| Crystal | System | Theory | Remark | Result |
|---|---|---|---|---|
| aqueous oxidation of the Si-H bond of Si-H on the dimer of a nine-atom cage cut from Si(100) and capped with H (a cluster model of silicon) by H2O2 | reactants plus 3 explicit H2O, etchant conc. 1 M, multistep oxidative route | ωB97M-V/C-PCM//B3LYP-D4 | this method missed its lab check; the change with temperature is unreliable | log10 of the Eyring rate per bond in s⁻¹ (80 °C, 1 mol/L of etchant) -9.7 |
| aqueous reaction in which water, with the aid of H3PO4, breaks the Si-Cl bond on post-halogen-etch silicon (modeled as the cluster Si(SiH3)3-Cl) | extra explicit waters: 3, etchant: 1 M, mechanism: associative | ωB97M-V/C-PCM//B3LYP-D4 | this method missed its lab check; the change with temperature is unreliable | log10 of the Eyring rate per bond in s⁻¹ (80 °C, 1 mol/L of etchant) 5.0; log10 of the Eyring rate per bond in s⁻¹ (160 °C, 1 mol/L of etchant) 4.5 |
| wet-etch step in which aqueous F⁻ breaks the Ge-Sn bond of the GeSn cluster model GeH3-SnH3 | 3 more waters included explicitly, 1 mol dm⁻³ etchant, proceeds directly with no adduct | r2SCAN-D4/SMD//B3LYP-D4 | this method missed its lab check; the change with temperature is unreliable | log10 of the Eyring rate per bond in s⁻¹ (80 °C, 1 mol/L of etchant) -7.9 |
| the aqueous cleavage of the Si-O bond of Si(OSiH3)2(CH3)-OSiH3 (a cluster model of a low-k organosilicate) by F⁻ | 3 further explicit waters, etchant at 1 mol/L, associative path | ωB97M-V/C-PCM//B3LYP-D4 | this method missed its lab check; the change with temperature is unreliable | log10 of the Eyring rate per bond in s⁻¹ (80 °C, 1 mol/L of etchant) -0.7 |
| cleavage of the Ga–O bond of [Ga(OH)3-OSi(OH)3]⁻ (a cluster model for gallium silicate) by HF2⁻ in water | with 3 extra explicit water molecules and 1 M etchant, route where the new group first attaches to the metal | PBE0-D3(BJ)/SMD//B3LYP-D4 | this method missed its lab check; the change with temperature is unreliable; continuum solvation is poor at so high a charge; the metal has fewer neighbors than in many solids, so may react far more easily than its film; the metal may hold too few waters; ωB97M-V's barriers on metals are below measured ones; forms with a further bridge, which can be much lower, were left out | log10 of the Eyring rate per bond in s⁻¹ (80 °C, 1 mol/L of etchant) 5.9 |
| Al–O scission reaction between H3PO4 and a water-solvated aluminum silicate cluster (Al(OH)2(H2O)-OSi(OH)3) | with 3 extra explicit water molecules and 1 M etchant, route where the new group first attaches to the metal | r2SCAN-D4/SMD//B3LYP-D4 | this method missed its lab check; the change with temperature is unreliable; the metal has fewer neighbors than in many solids, so may react far more easily than its film; the metal may hold too few waters; ωB97M-V's barriers on metals are below measured ones; forms with a further bridge, which can be much lower, were left out | log10 of the Eyring rate per bond in s⁻¹ (80 °C, 1 mol/L of etchant) 7.8; log10 of the Eyring rate per bond in s⁻¹ (160 °C, 1 mol/L of etchant) 8.8 |
| aqueous reaction Si(OH)2F-NHSiH3 + OH⁻ (Si–N scission, SiN_x cluster model) | extra explicit waters: 3, etchant: 1 M, mechanism: associative | ωB97M-V/C-PCM//B3LYP-D4 | this method missed its lab check; the change with temperature is unreliable; ωB97M-V's Si-N barriers are far below those from measured etch rates | log10 of the Eyring rate per bond in s⁻¹ (80 °C, 1 mol/L of etchant) 6.4 |
| HF2⁻-induced Si–Si cleavage of Si(OH)3-SiH3 in water (cluster model for Si) | no further explicit waters, etchant at 1 mol/L, associative path | ωB97M-V/C-PCM//B3LYP-D4 | this method missed its lab check; the change with temperature is unreliable; B3LYP-D4 and ωB97M-V disagree, so the saddle may be misplaced; with so few waters the separated reactants lie too high, so the etchant seems too reactive | log10 of the Eyring rate per bond in s⁻¹ (80 °C, 1 mol/L of etchant) 7.2 |
| the aqueous cleavage of the Si-O bond of Si(OH)2F-OH by HF | 3 further explicit waters, etchant at 1 mol/L, associative path | PBE0-D3(BJ)/SMD//B3LYP-D4 | this method missed its lab check; the change with temperature is unreliable | log10 of the Eyring rate per bond in s⁻¹ (80 °C, 1 mol/L of etchant) 5.5 |
| the aqueous cleavage of the Si-N bond of Si(NH2)3-NH2 (a cluster model of silicon nitride) by H2O2 (keeping its O-O bond) | 3 further explicit waters, etchant at 1 mol/L, associative path | PBE0-D3(BJ)/SMD//B3LYP-D4 | this method missed its lab check; the change with temperature is unreliable; ωB97M-V's Si-N barriers are far below those from measured etch rates | log10 of the Eyring rate per bond in s⁻¹ (80 °C, 1 mol/L of etchant) 4.1 |
| combined attack of HF and H3O⁺ on Si(OH)F2-OH with Si–O bond breaking in aqueous medium | associative mechanism, 3 additional explicit waters, preformed etchant complex at 1 mol/L | ωB97M-V/C-PCM//B3LYP-D4 | this method missed its lab check; the change with temperature is unreliable | log10 of the Eyring rate per bond in s⁻¹ (80 °C, 1 mol/L of preassociated etchant) 3.2 |
| attack by H2O2, with retention of its O–O bond, that ruptures the Si–O bond of a Si(OH)2F-OSiH3 cluster representing SiO2 in aqueous medium | extra explicit waters: 3, etchant: 1 M, mechanism: associative | LC-ωPBE-D3(BJ)/SMD//B3LYP-D4 | this method missed its lab check; the change with temperature is unreliable | log10 of the Eyring rate per bond in s⁻¹ (80 °C, 1 mol/L of etchant) -1.1 |
| aqueous cleavage of the Si-O bond of Si(CH2NH2)(OH)2-OSiH3 (a cluster model of a low-k film or a silane's monolayer) by OH⁻ | extra explicit waters: 3, etchant: 1 M, mechanism: associative | r2SCAN-D4/SMD//B3LYP-D4 | this method missed its lab check; the change with temperature is unreliable | log10 of the Eyring rate per bond in s⁻¹ (80 °C, 1 mol/L of etchant) 3.6 |
| aqueous cleavage of the Hf-O bond of Hf(OH)3-OAl(OH)2(H2O) (a cluster model of doped or mixed HfO2) by H2O2 (keeping its O-O bond) | with 3 extra explicit water molecules and 1 M etchant, route where the new group first attaches to the metal | r2SCAN-D4/SMD//B3LYP-D4 | this method missed its lab check; the change with temperature is unreliable; the metal has fewer neighbors than in many solids, so may react far more easily than its film; the metal may hold too few waters; ωB97M-V's barriers on metals are below measured ones; forms with a further bridge, which can be much lower, were left out | log10 of the Eyring rate per bond in s⁻¹ (80 °C, 1 mol/L of etchant) 6.1 |
| aqueous cleavage of the Si-H bond of Si-H on the dimer of a nine-atom cage cut from Si(100) and capped with H (a cluster model of silicon) by F⁻ | extra explicit waters: 3, etchant: 1 M, mechanism: associative | r2SCAN-D4/SMD//B3LYP-D4 | this method missed its lab check; the change with temperature is unreliable; B3LYP-D4 and ωB97M-V disagree, so the saddle may be misplaced; a lower path may exist | log10 of the Eyring rate per bond in s⁻¹ (80 °C, 1 mol/L of etchant) -8.4 |
| cleavage by aqueous OH⁻ of the Si–N bond in the hydrogen-rich nitride or polysilazane cluster model SiH3-NHSiH3 | extra explicit waters: 3, etchant: 1 M, mechanism: associative | DLPNO-CCSD(T)/CBS//B3LYP-D4 plus ωB97M-V/SMD solvation | this method missed its lab check; the change with temperature is unreliable; ωB97M-V's Si-N barriers are far below those from measured etch rates | log10 of the Eyring rate per bond in s⁻¹ (80 °C, 1 mol/L of etchant) 4.2 |